r2SCAN run on In2CuAgTe4 (I-42m) finished: a-axis lattice constant = 6.371 Å, unit-cell edge length c = 12.66 Å, crystallographic density Dx = 5.892 g cm⁻³, mean nearest-neighbor separation = 2.667 Å
r2SCAN run on scheelite-type scandium orthovanadate finished: a-axis lattice constant = 4.865 Å, unit-cell edge length c = 10.63 Å, crystallographic density Dx = 4.221 g cm⁻³, mean nearest-neighbor separation = 1.810 Å, mean separation ⟨d⟩ between scandium and its 8 closest neighbors = 2.233 Å [experimental value: ScVO4 (I41/amd): density 3600 kg/m³]
r2SCAN run on Zn3PdAg (C2/c), at 7.5 GPa finished: a-axis lattice constant = 4.554 Å, length of lattice vector b = 13.79 Å, unit-cell edge length c = 4.651 Å, crystallographic density Dx = 9.799 g cm⁻³, mean nearest-neighbor separation = 2.610 Å, smallest first-neighbour distance of zinc = 2.584 Å
r2SCAN run on Al2Ti5 (C2/m), under 3 GPa finished: a-axis lattice constant = 9.292 Å, length of lattice vector b = 3.845 Å, unit-cell edge length c = 6.381 Å, crystallographic density Dx = 4.300 g cm⁻³, mean nearest-neighbor separation = 2.776 Å, smallest first-neighbour distance of aluminum = 2.787 Å
HSE06 run on Ga3Al3InP4Sb3 (Cm), +3% isotropic strain within the (001) plane finished: a-axis lattice constant = 14.10 Å, length of lattice vector b = 4.223 Å, unit-cell edge length c = 11.99 Å, crystallographic density Dx = 4.174 g cm⁻³, mean nearest-neighbor separation = 2.470 Å, smallest first-neighbour distance of gallium = 2.402 Å
HSE06 run on VCu3S3Se (R3m) finished: a-axis lattice constant = 7.868 Å, unit-cell edge length c = 9.340 Å, crystallographic density Dx = 4.146 g cm⁻³, mean nearest-neighbor separation = 2.241 Å, mean separation ⟨d⟩ between copper and its 6 closest neighbors = 2.475 Å
r2SCAN run on Au2AgTeSe3I (Cm) finished: a-axis lattice constant = 9.935 Å, length of lattice vector b = 8.452 Å, unit-cell edge length c = 5.636 Å, crystallographic density Dx = 7.046 g cm⁻³, mean nearest-neighbor separation = 2.555 Å, lattice parameter β (conventional cell) = 98.47 °
r2SCAN run on Ni4PtMn (Cmmm), uniaxially strained by -0.75% along [100] finished: a-axis lattice constant = 3.612 Å, length of lattice vector b = 10.78 Å, unit-cell edge length c = 3.664 Å, crystallographic density Dx = 11.29 g cm⁻³, mean nearest-neighbor separation = 2.488 Å, smallest first-neighbour distance of platinum = 2.572 Å
r2SCAN run on Ga4Sc3HfSb4 (I4mm) finished: a-axis lattice constant = 5.701 Å, unit-cell edge length c = 16.18 Å, crystallographic density Dx = 6.815 g cm⁻³, mean nearest-neighbor separation = 2.860 Å, mean separation ⟨d⟩ between scandium and its 9 closest neighbors = 2.999 Å
r2SCAN run on NiRh2Mo3 (P-6m2) finished: a-axis lattice constant = 2.731 Å, unit-cell edge length c = 13.09 Å, crystallographic density Dx = 10.85 g cm⁻³, mean nearest-neighbor separation = 2.674 Å
r2SCAN run on YNbO4 (yttrium orthoniobate) (F-43m) finished: a-axis lattice constant = 9.169 Å, crystallographic density Dx = 2.118 g cm⁻³, mean nearest-neighbor separation = 1.891 Å [experimental value: YNbO4 (β-fergusonite, C2/c): density 5.57 g/cm³ (calculated from cell)]
r2SCAN run on Pb5S2Se3 (Immm) finished: a-axis lattice constant = 4.306 Å, length of lattice vector b = 6.105 Å, unit-cell edge length c = 21.56 Å, crystallographic density Dx = 7.833 g cm⁻³, mean nearest-neighbor separation = 3.015 Å, mean separation ⟨d⟩ between lead and its 6 closest neighbors = 3.049 Å
r2SCAN run on RhPt2Zn (I-4m2) finished: a-axis lattice constant = 3.891 Å, unit-cell edge length c = 7.629 Å, crystallographic density Dx = 16.05 g cm⁻³, mean nearest-neighbor separation = 2.725 Å
r2SCAN run on In5ZnCa (P4/mmm) finished: a-axis lattice constant = 4.859 Å, unit-cell edge length c = 7.406 Å, crystallographic density Dx = 6.455 g cm⁻³, mean nearest-neighbor separation = 2.981 Å
r2SCAN run on Zn4HgSe2Te3 (R3m) finished: a-axis lattice constant = 4.258 Å, unit-cell edge length c = 52.52 Å, crystallographic density Dx = 6.058 g cm⁻³, mean nearest-neighbor separation = 2.580 Å
r2SCAN run on Ga4InAs5 (Imm2) finished: a-axis lattice constant = 4.064 Å, length of lattice vector b = 20.36 Å, unit-cell edge length c = 5.757 Å, crystallographic density Dx = 5.357 g cm⁻³, mean nearest-neighbor separation = 2.469 Å